Hf2SnSb3 (P-4m2) by MS2 => electronic density of states near the Fermi level (within about 0.4 eV) 0.349 states/eV per atom
ordered ZrNbFe2As1.5P0.5 (Pm) by LDA => electronic density of states near the Fermi level (within about 0.4 eV) 0.737 states/eV per atom
RuOs3P2O10 (C2/m) by r²SCAN => average bond length from Os to its 6 closest atoms 2.100 Å, average bond length from Ru to its 6 closest atoms 2.107 Å
ordered TiTa0.5Nb0.5Te (P4mm) by r2SCAN+D3(BJ) => mean atomic volume 20.9 Å3/atom
BiInSb2Te6 (Pm), nanosheet, 2 layers by rev-vdW-DF2 (remark: doubtful) => conduction band minimum below the vacuum level 5.05 eV
(0 1 0) SrNi2ZnF8 surface (Cmmm), 10.5 Å film by GGA-PBEsol => γ_surf 0.37 J/m^2
Zr2WGe2 (P4/mbm), (100) surface, 10.2 Å film by BLYP => work function 3.63 eV
(0001) Rh3Al4 surface (R-3m), 13.4 Å film by vdW-DF3-opt1 => computed bandgap 0.00 eV